{"formula": "reaction Rh(cod)(Cp)* + O* → Rh(cyclo[CCHCHCHCH])(cod)* + OH* on Rh(211) precovered with 7.9 O per nm²", "case": "1.78 nm² cell, cod: 1,5-cyclooctadiene", "xc": "harmonic transition-state theory on optB88-vdW//rev-vdW-DF2", "remark": "the same calculation in rev-vdW-DF2 missed its lab check on clean surfaces' barriers; the surface itself rearranges; the layer rearranges into a higher form than its reference, and a lower one may exist; an adsorbate's ring lies on the surface, and has nearly left its metal; may be too fast, as any rise to the separated fragments isn't counted", "log10 of the forward reaction rate per site in s⁻¹ at unit coverages and 200 °C": 4.6, "log10 of the forward reaction rate per site in s⁻¹ at unit coverages and 300 °C": 6.1, "log10 of the forward reaction rate per site in s⁻¹ at unit coverages and 400 °C": 7.2}
{"formula": "reaction Co(tmeda)Cl2* → CoCl2* + tmeda* on Si-terminated CoSi2(111) precovered with 8.1 H per nm²", "case": "1.49 nm² cell, tmeda: tetramethylethylenediamine", "xc": "harmonic transition-state theory on r2SCAN+rVV10//rev-vdW-DF2", "remark": "the same calculation in rev-vdW-DF2 missed its lab check on clean surfaces' barriers; an adsorbed state may be short-lived; it may split as it lands; the layer has a lower arrangement that the search missed; may be too fast, as any rise to the separated fragments isn't counted", "log10 of the rate constant of the forward reaction in s⁻¹ at 200 °C": 4.6, "log10 of the rate constant of the forward reaction in s⁻¹ at 300 °C": 6.1, "log10 of the rate constant of the forward reaction in s⁻¹ at 400 °C": 7.2}
{"formula": "the reaction MoO2F2* + Si* → MoO2F* + SiF* on Mo(110) precovered with 10.7 Si per nm²", "case": "1.12 nm² cell", "xc": "harmonic transition-state theory on r2SCAN+rVV10//rev-vdW-DF2", "remark": "the same calculation in rev-vdW-DF2 missed its lab check on clean surfaces' barriers; the surface itself rearranges; an adsorbed state may be short-lived; may be too fast, as any rise to the separated fragments isn't counted", "log10 of the forward reaction rate per site in s⁻¹ at unit coverages and 200 °C": 7.8, "log10 of the forward reaction rate per site in s⁻¹ at unit coverages and 300 °C": 8.6, "log10 of the forward reaction rate per site in s⁻¹ at unit coverages and 400 °C": 9.2}
{"formula": "reaction Al(CH3)2(Cp)* → Al(CH3)2* + (Cp)* on Al-terminated D023-ZrAl3(110)", "xc": "harmonic transition-state theory on RPBE//rev-vdW-DF2", "remark": "the barrier may be far too high, as the path may not begin at the reactant's lowest pose", "log10 of the rate constant of the forward reaction in s⁻¹ at 200 °C": 9.1, "log10 of the rate constant of the forward reaction in s⁻¹ at 300 °C": 9.8, "log10 of the rate constant of the forward reaction in s⁻¹ at 400 °C": 10.2, "log10 kb (s⁻¹ per site, unit coverages) at 300 °C": 4.5, "log10 of the reactive sticking coefficient at 300 °C": -8.6}
{"formula": "Ir(acac)(CO)2* = Ir(acac)(CO)* + CO* on H-covered Ir(211), 5.5 H per nm²", "case": "1.82 nm² cell, acac: acetylacetonate", "xc": "harmonic transition-state theory on rev-vdW-DF2", "remark": "this method missed its lab check on clean surfaces' barriers; an adsorbed state may be short-lived; may be too fast, as any rise to the separated fragments isn't counted", "log10 of the rate constant of the forward reaction in s⁻¹ at 200 °C": 12.6, "log10 of the rate constant of the forward reaction in s⁻¹ at 300 °C": 12.6, "log10 of the rate constant of the forward reaction in s⁻¹ at 400 °C": 12.6}
{"formula": "Ta(CH3O)3(NH)_ad + H_ad → Ta(CH3O)2(NH)_ad + CH3OH_ad on TaN(10-11) (ε phase, N-terminated)", "xc": "harmonic transition-state theory on optB88-vdW//rev-vdW-DF2", "remark": "the same calculation in rev-vdW-DF2 missed its lab check on barriers; a lower path, on which other bonds change too, may exist; only an estimate, as no saddle converged", "log10 of the forward reaction rate per site in s⁻¹ at unit coverages and 200 °C": -10.2, "log10 of the forward reaction rate per site in s⁻¹ at unit coverages and 300 °C": -5.8, "log10 of the forward reaction rate per site in s⁻¹ at unit coverages and 400 °C": -2.7, "log10 kb (s⁻¹ per site, unit coverages) at 300 °C": 1.7}
{"formula": "reaction Al(dmap)(CH3)2* → Al(dmap)(CH3)* + CH3* on Al-terminated Ni2Al3(10-11)", "case": "dmap: 1-dimethylamino-2-propoxide", "xc": "harmonic transition-state theory on rev-vdW-DF2", "remark": "this method missed its lab check on barriers; the saddle has no imaginary mode on a rigid slab", "log10 of the rate constant of the forward reaction in s⁻¹ at 200 °C": 8.5, "log10 of the rate constant of the forward reaction in s⁻¹ at 300 °C": 9.1, "log10 of the rate constant of the forward reaction in s⁻¹ at 400 °C": 9.5, "log10 kb (s⁻¹ per site, unit coverages) at 300 °C": 2.1, "log10 of the reactive sticking coefficient at 300 °C": 0.0}
{"formula": "elementary step CH3CH2OH* ⟶ CH2CH2OH* + H* on a Ru(0001) surface precovered with 2,4-dimethylpentadienyl (C7H11) at 1.3 nm⁻²", "case": "1.59 nm² cell, dmpd: 2,4-dimethylpentadienyl", "xc": "harmonic transition-state theory on optB88-vdW//rev-vdW-DF2", "remark": "the same calculation in rev-vdW-DF2 missed its lab check on clean surfaces' barriers", "log10 of the rate constant of the forward reaction in s⁻¹ at 200 °C": 5.5, "log10 of the rate constant of the forward reaction in s⁻¹ at 300 °C": 6.6, "log10 of the rate constant of the forward reaction in s⁻¹ at 400 °C": 7.4, "log10 kb (s⁻¹ per site, unit coverages) at 300 °C": 5.6}
{"formula": "the reaction Ru(Cp)* + H* → Ru* + CpH* on Al-terminated RuAl(100)", "xc": "harmonic transition-state theory on optB88-vdW//rev-vdW-DF2", "remark": "the same calculation in rev-vdW-DF2 missed its lab check on barriers; the saddle is only one stage's, and another may be higher; DFT didn't follow the whole path; the saddle is mainly another motion than the bond's breaking", "log10 of the forward reaction rate per site in s⁻¹ at unit coverages and 200 °C": -14.1, "log10 of the forward reaction rate per site in s⁻¹ at unit coverages and 300 °C": -9.7, "log10 of the forward reaction rate per site in s⁻¹ at unit coverages and 400 °C": -6.6, "log10 kb (s⁻¹ per site, unit coverages) at 300 °C": 3.8}
{"formula": "step HfCl* + H* ⟶ HCl* + Hf* on the mixed Hf/N-terminated HfN(100) slab", "xc": "harmonic transition-state theory on rev-vdW-DF2", "remark": "this method missed its lab check on barriers; freeing the products takes more than this barrier; a lower minimum lies just before the saddle; only an estimate, as no saddle converged; a reactant or product has no intact minimum", "log10 of the forward reaction rate per site in s⁻¹ at unit coverages and 200 °C": -19.8, "log10 of the forward reaction rate per site in s⁻¹ at unit coverages and 300 °C": -13.7, "log10 of the forward reaction rate per site in s⁻¹ at unit coverages and 400 °C": -9.4}
{"formula": "reaction Rh(CH2CHCH2)(CO)2* → Rh(CH2CHCH2)(CO)* + CO* on Si-terminated MnP-type RhSi(011) (axes b < a < c) precovered with 20.2 Rh per nm²", "case": "1.58 nm² cell", "xc": "harmonic transition-state theory on optB88-vdW//rev-vdW-DF2", "remark": "the same calculation in rev-vdW-DF2 missed its lab check on clean surfaces' barriers; an adsorbed state may be short-lived; it may split as it lands; the surface itself rearranges; may be too fast, as any rise to the separated fragments isn't counted", "log10 of the rate constant of the forward reaction in s⁻¹ at 200 °C": 12.5, "log10 of the rate constant of the forward reaction in s⁻¹ at 300 °C": 12.7, "log10 of the rate constant of the forward reaction in s⁻¹ at 400 °C": 12.9}
{"formula": "surface step Ti(C6H6)2* → Ti(C6H6)* + C6H6* on Si-terminated C54-TiSi2(111) with a preadsorbed I coverage of 5.5 nm⁻²", "case": "1.82 nm² cell", "xc": "harmonic transition-state theory on RPBE//rev-vdW-DF2", "remark": "DFT didn't follow the whole path; may be too fast, as any rise to the separated fragments isn't counted; the reactant is unbound in this method, so this means little", "log10 of the rate constant of the forward reaction in s⁻¹ at 200 °C": 11.3, "log10 of the rate constant of the forward reaction in s⁻¹ at 300 °C": 11.6, "log10 of the rate constant of the forward reaction in s⁻¹ at 400 °C": 11.8}
{"formula": "CH3CH2CH2* → CH3CHCH2* + H* on Al/Cu-terminated η2-CuAl(001) (axes b < c < a)", "xc": "harmonic transition-state theory on RPBE//rev-vdW-DF2", "log10 of the rate constant of the forward reaction in s⁻¹ at 200 °C": 0.8, "log10 of the rate constant of the forward reaction in s⁻¹ at 300 °C": 2.9, "log10 of the rate constant of the forward reaction in s⁻¹ at 400 °C": 4.4, "log10 kb (s⁻¹ per site, unit coverages) at 300 °C": 5.7}
{"formula": "reaction SiH3CH3* → CH3* + SiH3* on Si-terminated NbSi2(10-12) precovered with 7.8 CH3 per nm²", "case": "1.53 nm² cell", "xc": "harmonic transition-state theory on r2SCAN+rVV10//rev-vdW-DF2", "remark": "the same calculation in rev-vdW-DF2 missed its lab check on clean surfaces' barriers; the surface itself rearranges; the barrier may be far too high, as the path may not begin at the reactant's lowest pose; the layer rearranges into a higher form than its reference, and a lower one may exist; may include a further rebuilding of the surface; only an estimate, as no saddle converged", "log10 of the rate constant of the forward reaction in s⁻¹ at 200 °C": -4.3, "log10 of the rate constant of the forward reaction in s⁻¹ at 300 °C": -1.9, "log10 of the rate constant of the forward reaction in s⁻¹ at 400 °C": -0.1}
{"formula": "dissociation of adsorbed MoO2Cl2 into MoOCl2* and O* on Si-terminated Mo3Si(110) bearing 7.4 CH3 per nm²", "case": "1.35 nm² cell", "xc": "harmonic transition-state theory on RPBE//rev-vdW-DF2", "remark": "the surface itself rearranges; the layer rearranges into a higher form than its reference, and a lower one may exist; the layer has a lower arrangement that the search missed; the barrier may be far too high, as the path may not begin at the reactant's lowest pose; the barrier may be far too high, as the top wasn't joined to the reactant; no saddle, as the path falls straight to the products; may be too fast, as any rise to the separated fragments isn't counted; the reactant is unbound in this method, so this means little", "log10 of the rate constant of the forward reaction in s⁻¹ at 200 °C": 4.9, "log10 of the rate constant of the forward reaction in s⁻¹ at 300 °C": 6.2, "log10 of the rate constant of the forward reaction in s⁻¹ at 400 °C": 7.2}
{"formula": "bond scission in Si3H8* yielding SiH3SiHSiH3* + H* on Si-terminated HfSi(210) (axes chosen so that b < c < a)", "xc": "harmonic transition-state theory on RPBE//rev-vdW-DF2", "remark": "an adsorbate has partly split; the barrier may be too low, as DFT didn't follow the whole path", "log10 of the rate constant of the forward reaction in s⁻¹ at 200 °C": 8.0, "log10 of the rate constant of the forward reaction in s⁻¹ at 300 °C": 9.0, "log10 of the rate constant of the forward reaction in s⁻¹ at 400 °C": 9.8}
{"formula": "CH3C(CH3)NCHCH* → CH3CCH3* + CHCHN* on Al-terminated NiAl(100)", "xc": "harmonic transition-state theory on r2SCAN+rVV10//rev-vdW-DF2", "remark": "the same calculation in rev-vdW-DF2 missed its lab check on barriers", "log10 of the rate constant of the forward reaction in s⁻¹ at 200 °C": 5.1, "log10 of the rate constant of the forward reaction in s⁻¹ at 300 °C": 6.5, "log10 of the rate constant of the forward reaction in s⁻¹ at 400 °C": 7.5, "log10 kb (s⁻¹ per site, unit coverages) at 300 °C": -1.0}
{"formula": "the reaction SiH2I2* → SiHI2* + H* on Ni/Si-terminated NiSi(111) precovered with 6.9 Cl per nm²", "case": "1.16 nm² cell", "xc": "harmonic transition-state theory on optB88-vdW//rev-vdW-DF2", "remark": "the same calculation in rev-vdW-DF2 missed its lab check on clean surfaces' barriers; it may split as it lands", "log10 of the rate constant of the forward reaction in s⁻¹ at 200 °C": 2.7, "log10 of the rate constant of the forward reaction in s⁻¹ at 300 °C": 4.5, "log10 of the rate constant of the forward reaction in s⁻¹ at 400 °C": 5.7}